First-principles data

compound, symmetry, case, theory, remark, result
Y5IrZn4, P4/mmm, "(110) surface, 7.4 Å film", hybrid DFT (HSE06), doubtful: it includes the strain energy of another functional's geometry, surface energy 1.17 J/m^2
(001) MoAl surface, Fd-3m, 9.3 Å thin film, hybrid DFT (HSE06), -, computed energy gap 0.00 eV
RbNa2AcI6, R3, "substitutional Sr on the Ac site, 1/4 substitution", r2SCAN+D3(BJ)-ATM, -, net spin magnetization integrated over the cell 0.994 μB; largest single-site spin moment (m_max) 0.178 μB
low-cristobalite aluminum phosphate, C2221, "substitutional Zn on the Al site, 1/4 substitution", DFT (LDA), doubtful: it includes the strain energy of another functional's geometry, ΔE_sub 6.59 eV
ordered K0.5Na0.25Li0.25AgI2, P222, -, DFT (r2SCAN), -, average bond length from Na to its 4 closest atoms 3.003 Å
Mn4RhCo3, I4/mmm, "neutral Co vacancy (site 1 of 2), periodic cell with 32 atoms", DFT (r2SCAN), -, mean radial shift ⟨Δr⟩ of the defect's first neighbours (negative if inward) 0.014 Å; maximum displacement of a host atom from its unrelaxed position 0.035 Å
VNbO4, Cmm2, "(100) surface, 13.1 Å film", hybrid DFT (HSE06), -, DOS within ~0.2 eV of E_F 0.079 states/eV per atom; DOS spin polarization near E_F 99.79 %; largest single-site spin moment (m_max) 1.579 μB
(100) SrIn2Bi surface, Pmmn, 9.7 Å thin film, PET-OMAD-S (machine-learned potential), -, surface energy 0.41 J/m^2
B20 nickel monosilicide, P213, -, DFT (r2SCAN), -, DOS within ~0.4 eV of E_F 0.323 states/eV per atom
CaNbB4, P6/mmm, "(11-20) surface, 4.6 Å film", HSE12s, -, E_vac − E_F 3.60 eV
CsAuSe2S, C2/c, -, HSEsol, -, computed max. energy gap near E_F 2.224 eV; computed energy gap between occupied and unoccupied states 2.224 eV
InSbSe3, -, "neutral Sb vacancy in a sheet, 20-atom cell", hybrid DFT (HSE06), -, computed max. energy gap near E_F 0.443 eV; computed energy gap between occupied and unoccupied states 0.000 eV
Y2RhSi3, P63/mmc, -, hybrid DFT (HSE06), doubtful: it includes the strain energy of another functional's geometry, E_form -1.08 eV per atom
Sn2SiGe3, I-4m2, -, PET-OMat-S (machine-learned potential), -, elastic stiffness coefficient c44 42.99 GPa; Voigt-Reuss-Hill Poisson ratio ν_VRH 0.230; Vickers hardness predicted by an empirical model 5.065 GPa; polycrystalline longitudinal elastic wave velocity v_l 4.400 km s⁻¹; polycrystalline shear wave velocity 2.605 km s⁻¹; Debye temperature Θ_D from the average sound velocity 286.1 K
NbVRu2, P4/mmm, -, DFT (r2SCAN), -, DOS within ~0.2 eV of E_F 0.819 states/eV per atom; average band velocity magnitude at E_F 3.923 10⁵ m/s
Ag2In, -, "thin film exposing the (001) face, film thickness ca. 12 Å, {0001} surface in the underlying hexagonal setting, Au substitution at the outermost In positions", DFT-PBEsol, -, average nearest-neighbour interatomic distance 2.873 Å; geometric thickness (center to center of the outermost atoms) 9.539 Å; substituent–host NN distance in the slab 2.831 Å
(010) Ba2HfOS3 surface, Immm, 7.5 Å thin film, DFT-PBEsol, -, electron affinity (EA) 2.76 eV
K2OsO2Cl4, I4/mmm, -, HISS, "doubtful: the cells may differ in a second way, such as a distortion that only some of them made, so their differences needn't come from the stated change", computed energy gap 4.28 eV
YbMgSn, P31m, "neutral Yb vacancy, 27-atom host supercell, chemical potentials taken from the elemental phases", SCAN, doubtful: it includes the strain energy of another functional's geometry, ΔE_f 2.89 eV
(11-20) MgB surface, R-3m, 4.7 Å thin film, HISS, doubtful, DOS within ~0.2 eV of E_F 0.357 states/eV per atom
Hf4VS9Te, P3m1, -, PBEsol+DMFT, -, highest long-lived on-site d-electron moment in the paramagnetic (PM) phase 1.312 μB; largest instantaneous d-shell magnetic moment 2.159 μB
(110) Rh2CuAl surface, Fm-3m, 4.2 Å thin film, DFT-PBEsol, -, E_vac − E_F 4.95 eV
Nb4FeP, P4/mcc, "neutral P-on-Fe antisite defect, periodic cell with 24 atoms", v2-sregTM, -, DOS within ~0.4 eV of E_F 0.861 states/eV per atom
(11-20) ordered In0.25Al0.75P0.5Sb0.5 surface, P3m1, 6.3 Å thin film, DFT-PBEsol, -, electron affinity (EA) 4.55 eV